Computed values

Na<sub>2</sub>Te (sodium telluride) (Fm-3m, #225), biaxially strained by -2.4% in the (001) plane, cell otherwise fixed / GLLB-SC / m<sub>h</sub>* (harmonic average over directions): 0.818 m0
Ca<sub>3</sub>NSb (Pm-3m, #221), -1.6% [001] uniaxial strain / RPBE / m<sub>h</sub>* (harmonic average over directions): 0.176 m0 / E(ε) − E(0): 2.118 meV atom⁻¹ / σ<sub>uniaxial</sub> (tensile > 0): -1.832 GPa
Mg<sub>2</sub>SiO<sub>4</sub> (magnesium orthosilicate) (Fd-3m, #227), at a pressure of 7.5 GPa / DFT (PBEsol) (remark: doubtful) / m<sub>h</sub>* (harmonic average over directions): 2.867 m0
zinc-blende BeS (F-43m), at 3 GPa / DFT (LDA) / m<sub>h</sub>* (harmonic average over directions): 0.443 m0
cubic rubidium sulphide / DFT (PBE) (remark: doubtful) / m<sub>h</sub>* (harmonic average over directions): 3.582 m0
MgHgS2 (P-4m2), -2% uniaxial strain along [001] / revPBE / m<sub>h</sub>* (harmonic average over directions): 0.394 m0
rock-salt SrO (Fm-3m), +0.75% biaxial strain in the (001) plane / GLLB-SC (remark: doubtful) / m<sub>h</sub>* (harmonic average over directions): 1.092 m0
K<sub>2</sub>CdCl<sub>4</sub> (I4/mmm, #139) / rSCAN (remark: doubtful) / m<sub>h</sub>* (harmonic average over directions): 1.308 m0
Na<sub>3</sub>AgBr<sub>4</sub> (Pm-3m, #221) / DFT (PBE) (remark: doubtful) / m<sub>h</sub>* (harmonic average over directions): 0.628 m0
ZrSiC<sub>2</sub> (R3m, #160) / GLLB-SC / m<sub>h</sub>* (harmonic average over directions): 1.022 m0
rock-salt LiCl (Fm-3m) / DFT (PBEsol) (remark: doubtful) / m<sub>h</sub>* (harmonic average over directions): 1.108 m0
Li4Cl3F (Pm-3m) / DFT (PBEsol) / m<sub>h</sub>* (harmonic average over directions): 1.520 m0